Calculated properties

We ran HSE06 hybrid DFT on Sr3Bi4O9 (space group #143) and found that its calculated smallest direct gap is 3.22 eV.
We ran HSE06 hybrid DFT on Y2AlSiO5N (space group #5) and found that its calculated smallest direct gap is 5.63 eV.
When Cd2HfO4 (space group #91) is calculated with HSE06 hybrid DFT, the calculated smallest direct gap is 3.26 eV and the calculated band-gap energy (incl. SOC) is 3.25 eV.
We ran HSE06 hybrid DFT on Cd2SnSiP4 (space group #82) and found that its calculated smallest direct gap is 1.96 eV and its calculated band-gap energy (incl. SOC) is 1.95 eV.
When Zr3N4 (space group #15) is calculated with r2SCAN meta-GGA, the calculated smallest direct gap is 1.44 eV. In experiments on Zr3N4 (cubic (c-Zr3N4), I-43d), the band gap is 1.6 eV.
When InGaAl2Te6 (space group #1) is calculated with HSE06 hybrid DFT, the calculated smallest direct gap is 1.45 eV, the calculated band-gap energy (incl. SOC) is 1.21 eV, the mass density is 4.94 g/cm³ and the energy above the convex hull of competing phases is 20 meV atom⁻¹.
We ran HSE06 hybrid DFT on Ag2ZnBr4 (space group #227) and found that its calculated smallest direct gap is 2.71 eV.
We ran HSE06 hybrid DFT on ZnP2Cl (space group P21/c) and found that its calculated smallest direct gap is 2.76 eV.